Calculated properties

Calculations on ruthenium in P6₃/mmc (shear plane (0001), shear direction [11̄00], constant isotropic confining pressure 8 GPa, all other stresses relaxed, stress and strain zeroed after pressurization) with r²SCAN yield a strain enthalpy (at 1.4% shear strain) of 1.7 meV/atom, a strain enthalpy (at 3.5% shear strain) of 10.6 meV/atom, a strain enthalpy (at 7% shear strain) of 41.5 meV/atom, a strain enthalpy (at 10.5% shear strain) of 88.3 meV/atom, a strain enthalpy (at 12.2% shear strain) of 115.2 meV/atom and a strain enthalpy (at 14% shear strain) of 142.8 meV/atom.
With r2SCAN+rVV10 on rescaled rev-vdW-DF2 geometries, we obtain for substitutional Hf at the Cu site 3.5 Å below the Al-terminated θ-CuAl₂(001) surface (remark: the same calculation in rev-vdW-DF2 missed its lab check on pure metals; a host atom moved far off its site; metastable, as a structure with a displaced host atom lies lower) a substitution energy (Hf taken from solid Hf, Cu returned to solid Cu) of 1.79 eV.
With HSE06-D3(BJ)//r2SCAN+rVV10 with a ωB97M-V cluster correction, we obtain for the reaction SiHCl3(g) + H* → SiHCl2* + HCl(g) (exchange with a surface group; the two bonds swap partners) at a surface Si atom on H-covered Si(111) (1.15 nm² cell) (remark: not checked against measurements) an adsorption energy before reaction (negative if bound) of -0.34 eV, a reaction energy (from the separated reactants to the separated products) of 0.53 eV, a reaction energy (from the separated reactants to the adsorbed products, before desorption) of 0.32 eV and a desorption energy of the gaseous product of 0.21 eV.
With r2SCAN+rVV10, we obtain for wz-AlN with a cation-site Sc concentration of 27.1% ((0001) film, equibiaxial strain 0%, one SQS realization, cell contents Al₃₅Sc₁₃N₄₈) (remark: not checked against measurements) a static permittivity perpendicular to c (at fixed strain) of 9.13 and a static permittivity along c (at fixed strain) of 12.06.
Calculations on the gas-phase dissociative ionization e⁻ + H2CS → CH2⁺ + S + 2 e⁻ with B2GP-PLYP-D3(BJ)//ωB97X-D3(BJ) (remark: not checked against measurements) yield a thermochemical threshold energy at 0 K of 15.72 eV.
With ωB97M-V/SMD//B3LYP-D4, we obtain for the second intermediate in the aqueous cleavage of the Hf-O bond of Hf(OH)3-OSi(OH)3 (a cluster model of a silicate of Hf) by HCl (3 further explicit waters, etchant at 1 mol/L, its parts already together, a path on which the metal first binds the new group; at this point: with the bond whole and a new group other than water on the metal) a Hf-O Wiberg bond order (bond to the leaving group) of 0.29, an intrinsic atomic orbital charge on the central Hf of 1.61 e, an intrinsic atomic orbital charge on the leaving O of -0.86 e and a Hf-Cl Wiberg bond order (new bond) of 0.63.
Calculations on the reaction Ru(dmbd)(CO)3 → Ru(dmbd)(CO)2* + CO* (dissociative adsorption; dmbd = 2,3-dimethylbutadiene) on uncovered TiN(100) surface (lateral cell area of 1.16 nm²) with rev-vdW-DF2//r2SCAN+rVV10 (remark: not checked against measurements) yield an adsorption energy before reaction (negative if bound) of -1.26 eV.
Calculations on an isolated system of one neutral argon atom and one neutral gallium atom (lowest electronic state found, relative to the separated-atom limit) with scalar-relativistic CCSD(T) (remark: not checked against measurements) yield an interaction energy (0.4 Å apart) of 1992.4 eV, an interaction energy (0.45 Å apart) of 1466.5 eV, an interaction energy (0.5 Å apart) of 1088.6 eV, an interaction energy (0.6 Å apart) of 586.5 eV, an interaction energy (0.7 Å apart) of 336.1 eV and an interaction energy (0.8 Å apart) of 207.8 eV.
Calculations on the W adatom on bcc W(111) (in a larger cell of 135 sites, ideal cut) with r²SCAN (remark: not checked against measurements; this ideal face wouldn't be stable in equilibrium) yield a formation energy (against the bulk) of 0.22 eV.
Calculations on the reaction AlH3Cl* + TiCl3* → TiHCl3* + AlH2Cl* on Al-terminated Al3Ti(110) with rev-vdW-DF2 (remark: this method puts whole depositions too far uphill) yield a reaction energy (each species adsorbed separately) of -0.49 eV.
Calculations on the gas-phase abstraction pathway from SiH₂I₂ + Cl to SiHI₂ + HCl with CCSD(T)//ωB97X-D3(BJ) yield a reaction enthalpy at 298 K of -61.8 kJ/mol.
With r2SCAN+rVV10, we obtain for the reaction O-[C3H9Si]* + MoO2Cl2 → O-MoO2Cl* + [C3H9Si]Cl at a full inhibitor layer of (dimethylamino)trimethylsilane (bound by SiMe3(NMe2) + H* → SiC3H9* + C2H7N; 3.0 per nm²), less one molecule per cell, on hydroxylated m-ZrO₂(1̄11) slab carrying 4.5 bridging OH per nm² (slab cell with a surface area of 1.33 nm²) a reacting Si-Cl distance at the transition state of 2.29 Å, a reacting Mo-O distance at the transition state of 1.86 Å, a reacting Si-O distance at the transition state of 2.27 Å and a reacting Mo-Cl distance at the transition state of 2.92 Å.
Calculations on an isolated system of one neutral nickel atom and one neutral tin atom (collision: head-on, energy: CM frame, electronic state: lowest found) with scalar-relativistic MP2 (remark: not checked against measurements; far from CCSD(T), as second order isn't enough) yield a distance of closest approach (at 1 eV) of 1.699 Å, a distance of closest approach (at 3 eV) of 1.647 Å and a distance of closest approach (at 10 eV) of 1.522 Å.
Calculations on a monovacancy in diamond (carbon) (minimum-energy configuration at every charge state) with HSE yield an isotropic principal value of the elastic dipole (positive if it expands the crystal) (charge -1, Fermi level at the valence band top) of 1.9 eV.
With B3LYP-D4/C-PCM with no outer waters, we obtain for [CrO₄]2− in water (tetrahedral geometry, singlet state) a highest harmonic wavenumber of 898 cm-1.
With ωB97M-V//ωB97X-D3(BJ), we obtain for the reaction CoBr(CO)(g) → CoBr(g) + CO(g) (remark: not checked against measurements; unsure, as CCSD(T) disagrees) a bond dissociation energy at 0 K of 1.52 eV.